DFT results

monoclinic HfO2 (P21/c), Nb on Hf's site next to Si on Hf's site, charge -2, spin 1/2, about C1 symmetry, nucleus: Hf with 7 O at 2.04 to 2.23 Å, 5.21 Å from the atom with the most spin
functional: PBEsol on HSE06 geometries
remark: hardly checked against measurements for such a metal; may be spin-contaminated; the isotropic part lacks core polarization
¹⁷⁷Hf isotropic hyperfine parameter a_iso: -15.3 MHz
¹⁷⁷Hf anisotropic hyperfine parameter b (A∥ = a + 2b): -0.89 MHz